B19 TiPt
functional: EAM (force field)
remark: without LO-TO splitting
top optical phonon: 257 cm⁻¹

As1 F6 Tl1 [R-3, rhombohedral]
functional: DFT (PBEsol)
remark: without LO-TO splitting
top optical phonon: 642 cm⁻¹